Simulation summary

tetragonal Li1 P1 S4 Zn1 in I-4, no. 82, (101) facet by r2SCAN+rVV10 → surface formation energy 0.44 J/m^2
SrAg2Sn2 in I4/mmm, (101) surface by r2SCAN meta-GGA → surface formation energy 0.72 J/m^2